Computed values

Calculations on Ti2MnPt2CuMg2 (P-4m2) with HSE06 yield a density of states within about 0.2 eV of the Fermi level of 0.305 states/eV per atom. Calculations on Cr8Sn (I4/mmm) (on the lattice of Fe8Sn) with GGA-PBEsol yield a mean distance to the nearest neighbour of 2.393 Å and a mean distance from the Cr site to its 12 nearest neighbours of 2.575 Å. Calculations on Pb3SnTe4 (C2/m) ((001)-plane biaxial strain: +1%, cell clamped out of plane) with GGA-PBEsol (remark: doubtful) yield a hole mass (harmonic mean over directions) of 0.086 m_e. With GGA-PBEsol, we obtain for Ga3Al5N7As (P3m1) a volume of 12.1 Å³ per atom.